Formula, Space group, System, Method, Result, expt.
BaPbZr2O6, Imm2, -, r2SCAN meta-GGA, average volume per atom 15 A^3/atom, -
mackinawite (ferrous sulfide), P4/nmm, -, r²SCAN+rVV10, E_f -0.5 eV per atom, "FeS (α, P-62c): formation enthalpy -100 kJ/mol, or -0.5182 eV/atom (298 K)"
Al2O3(CO2), P63/mmc, -, r²SCAN+rVV10, calculated E_g 5.0 eV, -
TiMn3RuP4, C2/m, -, r²SCAN+rVV10, density 5.66 g/cc; E_compound − E_competing phases 108 meV atom⁻¹; cohesive energy 4.71 eV per atom; total density of states (TDOS) at E_F 0.37 per eV per atom, -
Pt2FeAl, I4/mmm, -, r2SCAN meta-GGA, density 13.95 g/cc; E_compound − E_competing phases 38 meV atom⁻¹; cohesive energy 5.58 eV per atom; total density of states (TDOS) at E_F 0.31 per eV per atom, -
BaCu2O2, I41/amd, "light: 405, lifetime: 1, gap: HSE06, bands: semilocal", AMSET (on r²SCAN's bands), electron mobility μ_n in the solar cell 32.2 cm² V⁻¹ s⁻¹; hole mobility μ_p in the solar cell 4.0 cm² V⁻¹ s⁻¹, -
Fe2Ni(101) surface, I4/mmm, -, DFT (PBEsol), electron work function 4.5 eV, -
Sb2SiS6, Fdd2, -, r²SCAN+rVV10, magnetic moment 0.0 μ_B/atom, -
CaMnAl2O6, R-3m, -, r²SCAN+U, average volume per atom 12 A^3/atom, -
C26H22O2N6S16(010) surface, P-1, -, r²SCAN+rVV10, IP 3.8 eV, -
Ni4Pd5Cu, P4/mmm, "double counting: fixed, bands: pbesol, kelvin: 600", "PBEsol+DMFT at 600 K with a fixed double counting, paramagnetic", "band gap of the paramagnetic state from DMFT 0.0 eV; ratio of the DMFT effective mass to the band mass 2.03; Sommerfeld constant per formula unit calculated within DMFT 127.8 mJ/(mol K²); maximum persistent local moment μ_loc (one Cartesian component, paramagnetic DMFT) 0.51 μB; largest unscreened (instantaneous) local moment along one axis within DMFT 1.07 μB", -
Mg2SbSe3F, P-3m1, -, r²SCAN+rVV10, E_f -1.3 eV per atom, -